First-principles data

C3VZr2 (No. 71) was studied in r2SCAN meta-GGA, where its formation energy equals -0.8 eV/atom. Ta2V3 (Fmmm) was studied in AM05 (remark: doubtful: it includes the strain energy of another functional's geometry), where its formation energy equals 0.1 eV/atom. CdHg4S4Se (No. 160) was studied in optB88-vdW, where its formation energy equals -0.3 eV/atom. SSeZr (No. 156) was studied in rev-vdW-DF2, where its formation energy equals -1.6 eV/atom.